Computed values

Formula & Space group & System & Method & Result \\
\hline
WTaSiC3 & P3m1, no. 156 & - & DFT (PBEsol) & theoretical band gap 0.0 eV \\
PdV2Si2 & Immm, no. 71 & - & HSE06 hybrid DFT & theoretical band gap 0.0 eV \\
Zn3Cu2La & P6/mmm, no. 191 & - & r2SCAN+SOC & density of states within about 0.2 eV of the Fermi level 0.482 states/eV per atom \\
Al3YO6 & R-3, no. 148 & - & MACE-MPA-0 (machine-learned potential) & formation energy -3.1 eV/atom \\
Rb4SeTe & P4/mmm & on the lattice of K4SeTe & evGW@r2SCAN & theoretical band gap 4.2 eV \\
Ba4N2HCl & R-3m, no. 166 & - & DFT (PBEsol) & elastic constant C13 24.91 GPa; elastic constant C33 66.02 GPa; elastic constant C44 21.07 GPa; Poisson's ratio (Hill average) 0.285; longitudinal speed of sound in a polycrystal 3.620 km/s; transverse speed of sound in a polycrystal 1.985 km/s \\
Ra2NaO6Br & Fm-3m, no. 225 & - & optB88-vdW & volume 15 Å³/atom \\
MoTi3Si2 & Fmm2, no. 42 & - & HSE06 hybrid DFT & lowest optical phonon at the zone centre (negative if imaginary) 169.9 cm⁻¹ \\